crystal	case	functional	remark	result
solid In(C17H32N3)(Me)2 (C17H32N3 has SMILES CCN(CC)C(=NC1CCCCC1)[N-]C1CCCCC1)	molecular crystal, space group C2/c, Z = 2 in the primitive cell, hypothetical structure based on the Al analogue	r²SCAN-D4//rev-vdW-DF2	the same calculation in rev-vdW-DF2 missed its lab check on differences between like compounds; the real compound may be bridged, and far less volatile	electronic energy change on sublimation (no vibrational terms) 116.6 kJ/mol; latent heat of sublimation at 298 K, estimated by subtracting 2RT from the static energy 111.7 kJ/mol; D4 dispersion correction to the static sublimation energy 81.2 kJ/mol
AlN	O in an interstitial position, defect charge +1, spin moment 1 μ$_{B}$, n$_{def}$ = 1×10²⁰ cm⁻³, scattering by free carriers excluded, direction-averaged	r²SCAN + T-matrix and Boltzmann transport	this method missed its lab check on dopants that give free carriers; the defect's scattering is probably a little low; leaves out scattering by the defect's spin or reorientation	κ$_{L}$ (300 K, massless defect, IFC perturbation only) 204 W m⁻¹ K⁻¹
gaseous AuCl(PH3)	name: chloro(phosphine)gold	binary-encounter-Bethe (BEB) theory on Hartree-Fock orbitals with an ωB97M-V threshold	not checked against measurements; Hartree-Fock's electronic state may differ from DFT's	⟨σ$_{ion}$ v⟩ for Maxwellian electrons at kT_e = 2 eV 4.5e-16 m³/s; ⟨σ$_{ion}$ v⟩ for Maxwellian electrons at kT_e = 3 eV 3.4e-15 m³/s; ⟨σ$_{ion}$ v⟩ for Maxwellian electrons at kT_e = 5 eV 2.1e-14 m³/s; ⟨σ$_{ion}$ v⟩ for Maxwellian electrons at kT_e = 10 eV 1e-13 m³/s
O in fcc Rh at the Σ = 11 symmetric tilt boundary, GB plane (113), rotation axis [1-10]	most favorable segregation site, 1 solute per 0.84 nm²	r2SCAN	-	distance from the O solute to the nearest Rh atom 1.97 Å; atoms-in-molecules (AIM) charge of the O solute atom -0.92 e; V$_{Voronoi}$ of the O solute 10.0 Å^3